Calculated properties

HSE06 hybrid DFT predicts that a La_Gd center in monoclinic GdH2O2Cl (P21/m) (1 out of 4) (remark: doubtful: it includes the strain energy of another functional's geometry) has a substitutional energy of -0.29 eV.
PBEsol+DMFT gives monoclinic AlGaInMn3 (Pm) a maximum dynamically screened moment of a d shell in the paramagnetic state of 3.166 μB and a largest instantaneous d-electron local moment of 3.391 μB.
DFT (PBEsol) gives monoclinic Al3Ga3P5Sb (Cm) a computed largest eigenvalue gap in the neighborhood of the Fermi level of 0.696 eV and a computed energy separation between the highest filled and lowest empty states of 0.696 eV.
MACE-MPA-0 (machine-learned potential) gives monoclinic AlRu2La2 (C2/c) an E_f of -0.43 eV per atom.
DFT (PBEsol) predicts that the (100) face of orthorhombic Zn2MoHf2 (Cmmm) (7.3 Å thin film) has a surface energy of 2.05 J m⁻².
r2SCAN meta-GGA gives a neutral H_i center in tetragonal WTi2Ge2 (P4/mbm) (calculated in a cell of 30 atoms) a maximum atomic displacement in the host lattice of 0.073 Å.
DFT (PBEsol) predicts that an Ag_Pd center in A15 PdV3 (Pm-3n) (1 out of 8) has a density of states within about 0.4 eV of the Fermi energy of 1.335 states/eV per atom.
HSE06 hybrid DFT predicts that a Se_P center in tetragonal MoKPO5Cl (P4/nmm) (1 out of 4) has a substitutional energy of 6.28 eV.